When orthorhombic Hf2BC3 [Imm2, orthorhombic] is calculated with mBEEF (remark: doubtful: it includes the strain energy of another functional's geometry), the formation energy referenced to the P6/mmm phases of HfB2 and HfC2 is 41.46 meV atom⁻¹.